| Formula | Space group | System | Theory | Result |
|---|---|---|---|---|
| L10 VIr | - | Fe_Ir center, 1/16 substitution | PBEsol+DMFT | largest local d moment surviving at long times in the paramagnet 0.464 μ_B; highest instantaneous on-site magnetic moment of the d electrons 1.868 μ_B |
| LaRuPbSi | No. 11 | - | PBEsol+DMFT | largest local d moment surviving at long times in the paramagnet 0.077 μ_B; highest instantaneous on-site magnetic moment of the d electrons 1.451 μ_B; quasiparticle mass enhancement 1.057 |
| SrAgVTe3 | No. 11 | neutral vanadium-on-Ag antisite defect, calculated in a cell of 24 atoms | PBEsol+DMFT | largest local d moment surviving at long times in the paramagnet 2.923 μ_B; highest instantaneous on-site magnetic moment of the d electrons 3.123 μ_B |
| HfZrMoIr | F-43m | (110) surface, 4.6 Å film | PBEsol+DMFT | largest local d moment surviving at long times in the paramagnet 0.341 μ_B; highest instantaneous on-site magnetic moment of the d electrons 1.833 μ_B; quasiparticle mass enhancement 1.139 |
| Mn3Fe3Ga2 | No. 47 | - | PBEsol+DMFT | largest local d moment surviving at long times in the paramagnet 2.213 μ_B; highest instantaneous on-site magnetic moment of the d electrons 2.801 μ_B |
| Nb2WTiO8 | No. 65 | (100) slab, film 6.8 angstroms in thickness | PBEsol+DMFT | largest local d moment surviving at long times in the paramagnet 0.129 μ_B; highest instantaneous on-site magnetic moment of the d electrons 1.452 μ_B; quasiparticle mass enhancement 1.080 |
| Co2AlSi | No. 225 | As_Si center, 1/8 substitution | PBEsol+DMFT | largest local d moment surviving at long times in the paramagnet 0.312 μ_B; highest instantaneous on-site magnetic moment of the d electrons 1.327 μ_B |
| CoCu3Ni | No. 8 | - | PBEsol+DMFT | largest local d moment surviving at long times in the paramagnet 1.337 μ_B; highest instantaneous on-site magnetic moment of the d electrons 1.722 μ_B; quasiparticle mass enhancement 4.444 |
| TaVRuAl | No. 216 | (110) slab, film 8.7 angstroms in thickness | PBEsol+DMFT | largest local d moment surviving at long times in the paramagnet 2.492 μ_B; highest instantaneous on-site magnetic moment of the d electrons 2.919 μ_B |
| Mo2O3 | No. 167 | - | PBEsol+DMFT | largest local d moment surviving at long times in the paramagnet 0.000 μ_B; highest instantaneous on-site magnetic moment of the d electrons 1.628 μ_B; quasiparticle mass enhancement 1.139 |
| CrIr3 | Pm-3m | (311) surface, 4.6 Å film | PBEsol+DMFT | largest local d moment surviving at long times in the paramagnet 3.331 μ_B; highest instantaneous on-site magnetic moment of the d electrons 3.623 μ_B |
| Fe3As | No. 194 | (0001) slab, film 8.4 angstroms in thickness | PBEsol+DMFT | largest local d moment surviving at long times in the paramagnet 2.338 μ_B; highest instantaneous on-site magnetic moment of the d electrons 2.633 μ_B |